First-principles data

compound & space group & system & method & theoretical band gap [eV] \\
\hline
In2TlAl2Sb5 & Imm2 & at 3 GPa & r2SCAN0 & 1.61 \\
Zn$_3$MnTe$_4$ & P$\bar{4}$2m, #111 & +1.6% (110) biaxial strain, out-of-plane dimension fixed & revM11 & 6.24 \\